First-principles data

Within DFT (PBEsol), Pb substituting for Al (site 1 of 2) in CaAl2O4 (P21/m) (1 in 8) is found to have a theoretical highest occupied to lowest unoccupied eigenvalue gap of 0.000 eV.
The (110) facet of cubic HfZrMoZn intermetallic (F-43m) (4.7 Å film) was studied in HSE06 hybrid DFT (remark: doubtful: it includes the strain energy of another functional's geometry), where its surface energy σ equals 1.96 J/m^2.